Computed values

Ca2BiNbO6 (P4/mmm) | GGA-PBEsol (remark: doubtful) | density of states within about 0.2 eV of the Fermi energy 0.148 states/eV per atom
tetragonal FeCo3PtNi3 (P4mm, no. 99), +2% axial strain in the [001] direction | r2SCAN meta-GGA | density of states within about 0.2 eV of the Fermi energy 0.804 states/eV per atom | spin polarization around the Fermi energy -67.34 % | largest single-site spin moment (m_max) 3.245 μB
tetragonal Re6SiGeC2 (P4/mmm, no. 123) | MS2 | density of states within about 0.2 eV of the Fermi energy 0.966 states/eV per atom
Hf2GeSiO8 (I-4m2), on the lattice of Hf2SnSiO8 | PBEsol+U | calculated smallest direct gap 4.088 eV